CrBiO3 in Pm-3m (lattice fixed to that of TiBiO3) was studied in WC, where its total magnetic moment per atom equals 0.6 μ_B/atom. When unstrained CrBiO3 (C2/c) is measured, the saturation moment per atom is 0.01 μB (in a saturating field, approximate weak net moment of antiferromagnet, below 120 K). Within r2SCAN, CrPd9Au2 in P4/mmm is found to have a total magnetic moment per atom of 0.3 μ_B/atom. MnTe in P6_3/mmc (+2% equibiaxial strain in (0001)) was studied in r2SCAN, where its total magnetic moment per atom equals 0.0 μ_B/atom. Within HSE06, PdNiF6 in R-3 (++−− spin pattern) is found to have a total magnetic moment per atom of 0.0 μ_B/atom. Measurements on PdNiF6 (LiSbF6 type, R-3) find a saturation moment per atom of 0.177 μB (4.2 K, magnetization vs 1/H). CoNi2Zn in P4/mmm was studied in PBEsol, where its total magnetic moment per atom equals 0.6 μ_B/atom. CdMnSi in P4/nmm was studied in HSE06, where its total magnetic moment per atom equals 0.0 μ_B/atom. CoNb in Pm-3m was studied in MS1, where its total magnetic moment per atom equals 0.9 μ_B/atom. Within r2SCAN, Ti2FeIr2CuGa2 in P-4m2 (-0.5% biaxial strain in the (001) plane) is found to have a total magnetic moment per atom of 0.2 μ_B/atom. Within PBEsol, Tm2O2Te in P-3m1 is found to have a total magnetic moment per atom of 0.7 μ_B/atom. Co4Ni in Immm was studied in PBEsol, where its total magnetic moment per atom equals 1.4 μ_B/atom. V3Co2 in P4/mmm was studied in r2SCAN, where its total magnetic moment per atom equals 0.7 μ_B/atom. Fe5Ge3 in I4/mcm was studied in WC, where its total magnetic moment per atom equals 1.2 μ_B/atom. Measurements on Fe5Ge3 (B8_2, P63/mmc) find a saturation moment per atom of 1 μB (0 K).